First-principles data

Task: estimate the r2SCAN-D4/SMD//B3LYP-D4 with 12 explicit outer waters result for the aqueous equilibrium [Au(NH2OH)(H2O)]⁺ + NH2OH ⇌ [Au(NH2OH)2]⁺ + H2O (ligand, in any protonation state: hydroxylamine) (remark: the same calculation in ωB97M-V/SMD missed its lab check; the method's mean absolute error on like measurements is 2.9 log units).
Answer: lg K for complex formation at 25 °C 7.7